With r2SCAN+rVV10, we obtain for BaErAl$_3$SiO$_3$N$_4$ (P6$_3$mc) a volume per atom of 12.3 Å3/atom.
With PBEsol, we obtain for Ti$_4$RuHg (P4/mmm) a volume per atom of 16.2 Å3/atom.